First-principles data

Within DFT (r2SCAN), rocksalt scandium phosphide (space group Fm-3m) is found to have a bulk elastic modulus of 102 GPa. Within PBEsol+DMFT, Ti4Fe3Pd (space group P4/mmm) is found to have a largest long-lived d-shell local moment in the paramagnetic state of 0.478 μ_B and a largest instantaneous d-electron local moment of 1.798 μ_B. Within DFT-PBEsol, Ba3SrS2H4 (space group Cm) is found to have a polycrystalline P-wave velocity of 4.115 km s⁻¹, a speed of sound (shear waves, polycrystal) of 2.326 km s⁻¹ and a Debye temperature (elastic) of 267.8 K. The (100) surface of TbAg2Si2 (space group I4/mmm) (4.1 Å film) was studied in DFT-PBEsol, where its DOS near EF (about ±0.2 eV) equals 1.743 states/eV per atom, its spin polarization ratio near the Fermi energy equals -79.88 % and its largest local spin magnetic moment μ_spin equals 5.783 μ_B.